DFT-PBEsol gives an oxygen atom occupying a fluorine lattice site (2-fold site) in monoclinic AlF6In2 (C2/m, No. 12) (8.33% O doping) (remark: doubtful: the average over energy may be far from the value at the Fermi level itself, and can even change the other way) a density of states within about 0.4 eV of the Fermi energy of 0.147 states/eV per atom.
vdW-DF3-opt1 gives a neutral rhodium-on-phosphorus antisite in tetragonal BaP2Rh2 (I4/mmm, No. 139) (cell size N_atoms = 25) a density of states within about 0.4 eV of the Fermi energy of 0.434 states/eV per atom.